compound, space group, functional, formation energy [eV/atom]
rhombohedral Mn2VSbO6, R3, r2SCAN meta-GGA, -2.01
trigonal YHgBr3, P-3, r2SCAN+rVV10, -1.65
monoclinic HgPdS2, P2_1/c, r2SCAN+rVV10, -0.35
PdICl, P21/c, r2SCAN+rVV10, -0.48
MgBe2S4, Pnnm, r2SCAN meta-GGA, -1.13
CdAs4, P21/c, r2SCAN meta-GGA, -0.08
triclinic NaHg2F7, P1, r2SCAN meta-GGA, -1.61
orthorhombic NbCrAs, Pnma, DFT (PBE), -0.36